Simulation summary

- HgPSe₂ in R3̄m: DFT (r2SCAN) calculated E_g 0.00 eV
- InSe in R3m, +0.75% biaxial strain in the (0001) plane: B3LYP calculated E_g 1.10 eV; vs lab value: unstrained InSe (γ, R3m): band gap 1.29 eV
- half-Heusler NiTiSi: HSEsol calculated E_g 1.01 eV
- As2S3 in C2/m, on the lattice of As2Se3: GW (G₀W₀@PBE) calculated E_g 1.17 eV; vs lab value: unstrained As2S3 (phase not stated): band gap 2.5 eV (single crystal, indirect, optical absorption)
- CO₂ in P3₂21, at 9 GPa: DFT (r2SCAN) calculated E_g 7.16 eV
- PbF₂ in P2₁2₁2₁, applied [100]–[010] shear of +4.5%: B3LYP calculated E_g 5.86 eV; vs lab value: unstrained PbF2 (phase not stated): band gap 5.8 eV (300 K)
- TaScMg₂O₆ in Pmm2: SCAN calculated E_g 2.94 eV
- Pt₂WTaTe₈ in P2/m: DFT (PBEsol) calculated E_g 0.00 eV